We ran r2SCAN on a freestanding 0.89-nm-thick (100)-oriented thin film of cubic TaC (Fm-3m) (4-layer slab at 300 K, current in the [011] direction) (remark: not checked against measurements) and found that its ballistic conductance per width (Fermi level shifted by -0.2 eV) is 11.1 G₀/nm, its ballistic conductance per width (Fermi level shifted by -0.1 eV) is 11.4 G₀/nm, its ballistic conductance per width (Fermi level shifted by +0.1 eV) is 11.8 G₀/nm and its ballistic conductance per width (Fermi level shifted by +0.2 eV) is 12.0 G₀/nm.
We ran PBEsol on rescaled r2SCAN geometries on a free-standing 0.42 nm thick (10-10) film of Ni2Al3 (P-3m1) (4 atomic layers, both faces Al-terminated, 300 K, current along [1-210]) (remark: not checked against measurements; very sensitive to the Fermi level) and found that its ballistic conductance per width is 2.49 G₀/nm, its ballistic conductance per cross-sectional area is 0.464 ×10¹⁵ S/m², its ratio to the bulk's ballistic conductance per area is 0.780 and its ratio to the bulk's conductivity (at the same constant relaxation time) is 0.563.
We ran r2SCAN on a freestanding 0.41-nm-thick (112)-oriented thin film of tetragonal Pt2Si (I4/mmm) (2-layer slab at 300 K, current in the [11-1] direction) (remark: not checked against measurements) and found that its ballistic conductance per width is 5.69 G₀/nm, its ballistic conductance per cross-sectional area is 1.08 ×10¹⁵ S/m², its ratio to the bulk's ballistic conductance per area is 1.35 and its ratio to the bulk's conductivity (at the same constant relaxation time) is 0.966.
We ran RPBE on rescaled r2SCAN geometries on a freestanding 0.71-nm-thick (110)-oriented thin film of tetragonal Al3Zr (I4/mmm) (D0₂₃ structure, 5 atomic layers, Al-terminated on both faces, 300 K, current along [1-1-1]) (remark: not checked against measurements) and found that its ballistic conductance per width (Fermi level shifted by -0.2 eV) is 4.82 G₀/nm, its ballistic conductance per width (Fermi level shifted by -0.1 eV) is 4.79 G₀/nm, its ballistic conductance per width (Fermi level shifted by +0.1 eV) is 3.74 G₀/nm and its ballistic conductance per width (Fermi level shifted by +0.2 eV) is 3.03 G₀/nm.
We ran PBEsol on rescaled r2SCAN geometries on a freestanding 1.09-nm-thick (111)-oriented thin film of cubic Al2Sc (Fd-3m) (9 atomic layers thick, terminated on each side by Al 1.64 Å above the next Sc plane before relaxation, current in the [1-21] direction at 300 K) (remark: not checked against measurements) and found that its ballistic conductance per width is 7.50 G₀/nm, its ballistic conductance per cross-sectional area is 0.535 ×10¹⁵ S/m², its ratio to the bulk's ballistic conductance per area is 0.978 and its ratio to the bulk's conductivity (at the same constant relaxation time) is 0.952.
When a freestanding 0.66-nm-thick (112)-oriented thin film of tetragonal NbP (I41md) (6 atomic planes, asymmetric terminations, Nb-terminated upper surface with an ordered array of 3.4 O adatoms per nm², 300 K, current parallel to [11-1]) is calculated with RPBE on rescaled r2SCAN geometries (remark: not checked against measurements), the ballistic conductance per width is 2.03 G₀/nm, the ballistic conductance per cross-sectional area is 0.239 ×10¹⁵ S/m², the ratio to the bulk's ballistic conductance per area is 6.47 and the ratio to the bulk's conductivity (at the same constant relaxation time) is 3.52.
When a freestanding 1.9-nm-thick (10-10)-oriented thin film of trigonal Pd2Al3 (P-3m1) (16 atomic planes, both outermost planes Al, [1-210] transport at 300 K) is calculated with PBEsol + non-self-consistent spin-orbit coupling on rescaled r2SCAN geometries (remark: not checked against measurements), the ballistic conductance per width (Fermi level shifted by -0.2 eV) is 11.8 G₀/nm, the ballistic conductance per width (Fermi level shifted by -0.1 eV) is 11.7 G₀/nm, the ballistic conductance per width (Fermi level shifted by +0.1 eV) is 11.2 G₀/nm and the ballistic conductance per width (Fermi level shifted by +0.2 eV) is 13.2 G₀/nm.
When a free-standing 1.19 nm thick (111) film of Ag (Fm-3m) (5 atomic layers, with 6.9 N atoms/nm² adsorbed in an ordered layer on the top face, 300 K, current along [1-21]) is calculated with RPBE on rescaled r2SCAN geometries (remark: not checked against measurements; functionals differ widely on its moments), the ballistic conductance per width (Fermi level shifted by -0.2 eV) is 9.41 G₀/nm, the ballistic conductance per width (Fermi level shifted by -0.1 eV) is 8.82 G₀/nm, the ballistic conductance per width (Fermi level shifted by +0.1 eV) is 8.85 G₀/nm and the ballistic conductance per width (Fermi level shifted by +0.2 eV) is 8.37 G₀/nm.